Calculated properties

Within r2SCAN ΔSCF on r2SCAN+rVV10 geometries, a C atom (in C11H20O2; bonded to 3 H and C; one of 6 alike) of reacted 2,2,6,6-tetramethyl-3,5-heptanedione (enol) (turned into C12H23O2 (with CH3 from the slab, on Si)) on non-crystalline SiO2 carrying 4.1 Si-CH3 terminations per nm² of surface (surface coverage 0.34 nm⁻²) (remark: not checked against measurements; one small patch, and a learned potential made the glass; other products may be lower) is found to have a core-level C 1s binding-energy shift (relative to C bonded to 3 H and C in gaseous Hthd, 1.54 Å from its heavy neighbour) of -1.08 eV, an initial-state part of the C 1s shift (relative to C bonded to 3 H and C in gaseous Hthd, 1.54 Å from its heavy neighbour) of -0.42 eV and a final-state (screening) part of the C 1s shift (relative to C bonded to 3 H and C in gaseous Hthd, 1.54 Å from its heavy neighbour) of -0.66 eV. Within ωB97M-V/SMD//B3LYP-D4, the first intermediate in the aqueous cleavage of the Si-N bond of Si(OSi(OH)3)(OH)2-NHSiH3 (a cluster model of nitride with silica on it) by water (3 further explicit waters, in pure water, associative path; at this point: adduct) is found to have a WBI(Si–N_leaving) of 0.44, an intrinsic atomic orbital partial charge on the central silicon atom of 1.87 e and a leaving-nitrogen IAO charge of -0.93 e. a single Ru adatom on one layer of pseudomorphic Mo on Ru(0001) was studied in DFT (PBEsol) (remark: not checked against measurements; the added element's arrangement is assumed), where its adatom migration barrier for hopping in the most favorable direction equals 0.458 eV. Within ωB97M-V//ωB97X-D3(BJ), the gas-phase dissociation Zn(OH)(iPr-amd)⁺ → Zn(iPr-amd) + OH⁺ (iPr-amd: N,N'-diisopropylacetamidinato) (remark: not checked against measurements) is found to have a dissociation energy at 0 K of 9.84 eV. Within r2SCAN on a learned potential's geometries, an added fluorine atom in amorphous WSi2 (mean value for the set of cells) (remark: an unconverged hop may be higher; a learned potential made the glass) is found to have a mean hop length along the easiest endless path of 1.2 Å. a supported Mo_5 cluster on bare RuAl(110) (prior to any reaction with the substrate) was studied in r2SCAN+rVV10 (remark: this method missed its lab check; the slab's magnetism may be an artefact), where its energy of the heaped or upright form less the flat-lying form equals 0.60 eV. Within harmonic transition-state theory on optB88-vdW//rev-vdW-DF2, the reaction Rh(acac)2* + H* → Rh(acac)* + Hacac* on Al/Rh-terminated RhAl(110) (Hacac: acetylacetone (enol), acac: acetylacetonate) (remark: the same calculation in rev-vdW-DF2 missed its lab check on barriers; the barrier may be far too high, as the path may not begin at the reactant's lowest pose; only an estimate, as no saddle converged) is found to have a 200 °C forward rate constant per site at unit coverages, log10(k/s⁻¹) of -1.7, a 300 °C forward rate constant per site at unit coverages, log10(k/s⁻¹) of 1.0, a 400 °C forward rate constant per site at unit coverages, log10(k/s⁻¹) of 2.8 and a base-10 logarithm of the per-site reverse rate constant in s⁻¹ at 300 °C and unit coverages of 2.3. Within r2SCAN+rVV10, a Pca2_1 HfO2 (001) slab in vacuum (6 cation layers) (bulk polarization along c, both surfaces with 1 NH3 adsorbed apiece per 26 Å² cell, surface polarity assigned as cleaved) (remark: not checked against measurements; the film left that phase as it relaxed, and what it became depends on the search) is found to have an interlayer relaxation between cation layers 1 and 2 relative to the bulk (numbered from the positive polar surface) of -10.2 %, an interlayer relaxation between cation layers 2 and 3 relative to the bulk (numbered from the positive polar surface) of 12.1 %, an interlayer relaxation between cation layers 3 and 4 relative to the bulk (numbered from the positive polar surface) of -9.2 %, an interlayer relaxation between cation layers 4 and 5 relative to the bulk (numbered from the positive polar surface) of 12.1 % and an interlayer relaxation between cation layers 5 and 6 relative to the bulk (numbered from the positive polar surface) of -10.2 %. Within ωB97M-V//ωB97X-D3(BJ), the gas-phase abstraction Rh(acac)(cod) + OH → Rh(CH3C(O)CHC(CH2)O)(cod) + H2O (acac: acetylacetonate, cod: 1,5-cyclooctadiene) (remark: this method missed its lab check on activation energies; part of the path wasn't followed, so the barrier may be higher) is found to have an enthalpy of activation at 298 K (doublet pathway, from separated reactants) of -20.3 kJ/mol. Within r2SCAN + defect scattering theory, substitutional tungsten on the aluminum site (WAl) in TiAl3 [I4/mmm, no. 139] (D0_22-ordered, aluminum site at Wyckoff 2b) (remark: not checked against measurements) is found to have an average residual resistivity per at.% over crystal directions, dilute limit of 14.6 μΩ cm per at.%, a residual resistivity increase per at.% of defects along [100], dilute limit of 11.9 μΩ cm per at.% and a dilute-limit defect resistivity per at.% for current along c of 20.2 μΩ cm per at.%. Within rev-vdW-DF2, CH3CCH(a) → CH3CC(a) + H(a) on the Si-terminated (10-12) face of TaSi2 (remark: not checked against measurements) is found to have a reaction energy with each species adsorbed separately of -0.09 eV. Within RPBE//rev-vdW-DF2, the reaction Mo(acac)3(g) + 9 HCOOH(g) → Mo(s) + 24 CO(g) + 39/2 H2(g) (acac: acetylacetonate) (remark: this method missed its lab check, putting depositions too far uphill) is found to have an electronic reaction energy ΔEr of 27.70 eV, a ΔG_rxn (200 °C, each gas at 1 bar) of 0.07 eV, a ΔG_rxn (300 °C, each gas at 1 bar) of -4.60 eV and a ΔG_rxn (400 °C, each gas at 1 bar) of -9.28 eV.